Simulation summary

- K2SCl4IBr in I4: HSE06 (remark: doubtful: it includes the strain energy of another functional's geometry) K<sub>2</sub>SCl<sub>4</sub>Br<sub>2</sub>–K<sub>2</sub>SCl<sub>4</sub>I<sub>2</sub> mixing energy (I4/m endmembers as reference) 4.456 meV/atom